[DFT-LDA] Sn2SSe3 (space group C2/m, no. 12), C2/m ordering, 46% unlike pairs (remark: doubtful: it includes the strain energy of another functional's geometry): energy of formation = -0.21 eV per atom
[MACE-MPA-0 (machine-learned potential)] MnFe3Al4 (space group P4/mmm, no. 123): bulk modulus = 135 GPa